crystal  case  method  remark  product energy referenced to the separated reactants [eV]
bare Ru(0001)  reaction WCl5 → WCl4* + Cl* (dissociative adsorption), 1.01 nm² cell  RPBE//r²SCAN+rVV10  not checked against measurements; other bonds change too  -3.04